DFT results

IrPd3Pt12 (space group P4/mmm) by DFT (r2SCAN) → L* 90, a* value 0.00, CIE b* 4, chroma C* 4